Formula	Symmetry	Method	Remark	Formation energy from the elements [eV/atom]
Nb2CuNaO6	R3	PBEsol	-	-2.24
NbGaBa2O6	Pmm2	r2SCAN	doubtful: it includes the strain energy of another functional's geometry	-2.90
NiCrO4	Pnma	PBE	doubtful: it includes the strain energy of another functional's geometry	-1.33
AlGaInN3	P3m1	r2SCAN	doubtful: it includes the strain energy of another functional's geometry	-0.66
tungsten(VI) sulfide	P4/ncc	PW91	doubtful: it includes the strain energy of another functional's geometry	-0.34
ScP2S4I	P4/mmm	SCAN	doubtful: it includes the strain energy of another functional's geometry	-0.52
Pt2Pd2Fe3Mn	P4mm	PET-OMat-S (machine-learned potential)	-	-0.17
B3Sb2As	Imm2	PBEsol	-	0.27
In2PAs	Ima2	MACE-MPA-0 (machine-learned potential)	-	-0.24
Ti4TaZr3Si8	Pmm2	PBEsol	doubtful: it includes the strain energy of another functional's geometry	-0.56
MgCd3S2Te2	P3m1	PET-OMAD-S (machine-learned potential)	-	-0.65
ZrTiSr2O6	P4/mmm	PBE	doubtful: it includes the strain energy of another functional's geometry	-3.17